the gas-phase reaction CuCp(py) → CuCp + pyridine, py: pyridine | CCSD(T)//PBE0-D3(BJ) | ΔH_diss(298 K) of the bond: 176.4 kJ mol⁻¹
gas-phase reaction SnF4(PH3) → SnF4 + PH3 | ωB97M-V//PBE0-D3(BJ) (remark: not checked against measurements) | ΔH_diss(298 K) of the bond: 51.8 kJ mol⁻¹ | G(products) − G(reactants) at 298 K and 1 bar: 13 kJ mol⁻¹ | G(products) − G(reactants) at 500 K and 1 bar: -14 kJ mol⁻¹ | G(products) − G(reactants) at 700 K and 1 bar: -41 kJ mol⁻¹
gas-phase reaction Mn(Me-amd)2 → Mn(Me-amd) + Me-amd, Me-amd: N,N'-dimethylacetamidinato | ωB97M(2)//PBE0-D3(BJ) (remark: not checked against measurements) | ΔH_diss(298 K) of the bond: 378.7 kJ mol⁻¹
the gas-phase reaction GaH2(tBu) → GaH2 + tBu | ωB97M(2)//PBE0-D3(BJ) (remark: not checked against measurements) | ΔH_diss(298 K) of the bond: 274.2 kJ mol⁻¹
the gas-phase reaction InH2(OMe) → InH(OMe) + H | CCSD(T)//PBE0-D3(BJ) (remark: not checked against measurements) | ΔH_diss(298 K) of the bond: 294.2 kJ mol⁻¹
gas-phase reaction WCl5(OH2) → WCl5 + H2O | ωB97M(2)//PBE0-D3(BJ) (remark: this method missed its lab check; spin-orbit coupling is treated only roughly) | ΔH_diss(298 K) of the bond: 62.0 kJ mol⁻¹
gas-phase reaction ZnEt2(OH2) → ZnEt2 + H2O | r2SCAN-D4//PBE0-D3(BJ) (remark: not checked against measurements) | ΔH_diss(298 K) of the bond: 24.4 kJ mol⁻¹
gas-phase reaction GaMe2(NHtBu) → GaMe2 + NHtBu | r2SCAN-D4//PBE0-D3(BJ) (remark: not checked against measurements) | ΔH_diss(298 K) of the bond: 339.0 kJ mol⁻¹